Computed values

GeSi7 in R3m, neutral Ge vacancy (site 1 of 2), 48-atom cell, Ge-rich by GGA-PBEsol → energy of formation 3.10 eV
triclinic vanadium gallium carbide (V$_8$GaC$_4$) in P$\bar{1}$, #2, neutral vanadium vacancy defect (site 1 of 4), 26-atom cell, chemical potentials of the pure elements by r2SCAN meta-GGA → energy of formation 3.65 eV
orthorhombic ordered Cs$_{0.5}$Rb$_{0.5}$C in Pnma, #62, neutral Cs antisite on the Rb site, 32-atom cell, chemical potentials of the pure elements by DFT-LDA (remark: doubtful: it includes the strain energy of another functional's geometry) → energy of formation -0.11 eV
NbNi5 in F-43m, neutral Ni-on-Nb antisite, 24-atom cell, Nb-rich by r2SCAN+rVV10 → energy of formation 3.41 eV
monoclinic In$_2$Ga$_4$PAs$_5$ in Cm, #8, neutral As vacancy defect (site 2 of 5), 36-atom cell, chemical potentials of the pure elements by r2SCAN meta-GGA → energy of formation 3.66 eV
hexagonal calcium rhodium arsenide (CaRh$_6$As$_4$) in P$\bar{6}$m2, #187, neutral Rh vacancy defect (4-fold site), 33-atom cell, chemical potentials of the pure elements by r2SCAN meta-GGA → energy of formation 0.89 eV
monoclinic barium copper silicide (Ba$_3$Cu$_2$Si$_4$) in C2/m, #12, neutral Si interstitial, 27-atom cell, chemical potentials of the pure elements by r2SCAN+rVV10 (remark: doubtful: it includes the strain energy of another functional's geometry) → energy of formation 0.92 eV
Hf4CN3 in P4/mmm, neutral N-on-C antisite, 32-atom cell, from the pure elements by SevenNet-l3i5 (machine-learned potential) → energy of formation -1.45 eV